Task: estimate the DFT (PBEsol) result for Ca1 H6 La1 Na1 (space group P3) (remark: doubtful).
Answer: electron effective mass 1.46 m_e

Q: What does r2SCAN+rVV10+SOC give for At4 Cd4 Cl3 F1 (space group I-42m) (remark: doubtful: the gap is so narrow that the bands may be inverted)?
A: The electron effective mass is 0.13 m_e.

Q: What does hybrid DFT (HSE06) give for As1 O6 Pb1 V1 (space group P312) (remark: doubtful)?
A: The electron effective mass is 1.26 m_e.

Task: estimate the DFT (LDA) result for Ag2 S1 Se3 Y2 (space group Cm).
Answer: electron effective mass 0.84 m_e

Q: What does DFT (PBEsol) give for Al1 K1 S2 (space group Ama2)?
A: The electron effective mass is 0.37 m_e.

Task: estimate the HSE06+D3(BJ) result for As1 Br1 Se1 (space group R3m).
Answer: electron effective mass 0.36 m_e

Q: What does DFT (r2SCAN) give for Lu2 Nb1 O8 P1 (space group P-42m)?
A: The electron effective mass is 2.44 m_e.

Q: What does DFT (r2SCAN) give for GaSc2AlN4 (space group Pmmm)?
A: The electron effective mass is 0.28 m_e.

Q: What does DFT (r2SCAN) give for strontium orthosilicate (space group I4/mmm)?
A: The electron effective mass is 0.55 m_e.

Task: estimate the r2SCAN+D3(BJ) result for Zn2Sn2PAs3 (space group C2).
Answer: electron effective mass 0.05 m_e

Task: estimate the DFT (r2SCAN) result for Ag1 S4 Y1 Zr1 (space group Imma).
Answer: electron effective mass 0.38 m_e

Task: estimate the DFT (r2SCAN) result for Al4 As1 Sb3 (space group I-42m).
Answer: electron effective mass 0.24 m_e

Task: estimate the BLYP result for I6 Pb1 Tl1 Y1 (space group P312).
Answer: electron effective mass 2.86 m_e

Task: estimate the DFT (r2SCAN) result for Br1 Cl3 Na4 (space group Amm2).
Answer: electron effective mass 0.48 m_e

Task: estimate the DFT (PBEsol) result for Cs1 In1 O2 (space group R-3m).
Answer: electron effective mass 0.28 m_e

Task: estimate the hybrid DFT (HSE06) result for Cs1 H5 K2 Tl2 (space group C2/m).
Answer: electron effective mass 0.43 m_e

Task: estimate the DFT (r2SCAN) result for GaBP2 (space group R3m).
Answer: electron effective mass 0.31 m_e

Q: What does DFT (r2SCAN) give for Sr3Lu2O5Te (space group P4/mmm)?
A: The electron effective mass is 0.41 m_e.

Task: estimate the DFT (PBEsol) result for Ag1 La1 Mo1 O8 W1 (space group I-4) (remark: doubtful).
Answer: electron effective mass 1.89 m_e

Task: estimate the DFT (r2SCAN) result for F3 Ge1 K1 (space group P21/m) (remark: doubtful).
Answer: electron effective mass 1.35 m_e

Q: What does DFT (r2SCAN) give for NaSrSeCl (space group R3m)?
A: The electron effective mass is 0.35 m_e.

Q: What does DFT (r2SCAN) give for NaCl2F (space group P4/mmm)?
A: The electron effective mass is 0.56 m_e.

Q: What does DFT (PBEsol) give for NaLiSn2Br6 (space group R3)?
A: The electron effective mass is 0.81 m_e.

Q: What does DFT (PBEsol) give for Be1 S2 Zn1 (space group Pmn21)?
A: The electron effective mass is 0.39 m_e.

Task: estimate the PBEsol+SOC result for Cs1 H6 Lu1 Ru1 (space group F-43m).
Answer: electron effective mass 1.41 m_e

Q: What does hybrid DFT (HSE06) give for Hf1 O3 Sn1 (space group Pm-3m)?
A: The electron effective mass is 0.26 m_e.

Task: estimate the DFT (r2SCAN) result for Li2MgHgF6 (space group R3).
Answer: electron effective mass 0.64 m_e

Q: What does DFT (PBEsol) give for Ba2 O2 Sb2 Te3 (space group C2/m) (remark: doubtful)?
A: The electron effective mass is 0.23 m_e.

Q: What does PBEsol+SOC give for K2Ca2AsP (space group P-4m2)?
A: The electron effective mass is 0.22 m_e.

Q: What does DFT (PBEsol) give for H1 Na1 P1 Rb1 (space group P3m1)?
A: The electron effective mass is 0.26 m_e.

Q: What does HSE03 give for Cs1 Cu3 S1 Se1 (space group P3m1)?
A: The electron effective mass is 0.47 m_e.

Q: What does r2SCAN+D4 give for Ba3 Mg1 O4 (space group Pm-3m)?
A: The electron effective mass is 0.30 m_e.